## tetragonal zircon BiVO4 (I41/amd), Co substituting for Bi, 1 in 8
RS-DDH results
calculated largest energy gap near the Fermi level: 2.583 eV
calculated E_gap (HOMO-LUMO): 2.583 eV
total spin magnetic moment of the cell: 4 μB
maximum atom-resolved spin moment: 3.131 μB

## monoclinic RuSeTe(100) surface (P2₁/c), 12.3 Å thick
HISS+SOC results
remark: doubtful: it includes the strain energy of another functional's geometry
surface formation energy: 0.93 J/m^2

## tetragonal HfTa₅C₆ (P4/mmm), neutral C vacancy (site 2 of 4), 48-site supercell, all Δμ = 0 relative to the elemental phases
PET-MAD-S 1.6 (machine-learned potential) results
formation enthalpy: 0.87 eV

## γ-Nb₅Si₃, W substituting for Si, 1 in every 12 substituted
PBEsol results
remark: doubtful: the cell may not be fully relaxed
near-Fermi-level density of states (DOS, window half-width ≈ 0.4 eV): 0.725 states/eV per atom

## tetragonal Ag₃Cu₂ (P4mm)
EAM (force field) results
lowest Γ-point phonon frequency excluding acoustic modes (imaginary reported as negative): 40.21 cm⁻¹

## rhombohedral KCdN₃O₆ (R3), neutral N vacancy, 33 atoms per supercell
PBEsol results
total spin magnetic moment of the cell: 1 μB
maximum atom-resolved spin moment: 0.356 μB

## tetragonal NiAlNO(101) surface (P4/nmm), 9.4 Å thick
LDA results
remark: doubtful: it includes the strain energy of another functional's geometry
surface formation energy: 0.92 J/m^2

## PdIn (Pm-3m), Lu substituting for In, 1 in 16
r²SCAN results
near-Fermi-level density of states (DOS, window half-width ≈ 0.4 eV): 0.327 states/eV per atom